Simulation summary

NaCl-type lithium bromide, pressure: 1 GPa; DFT-r2SCAN; conduction-band effective mass: 0.37 m_e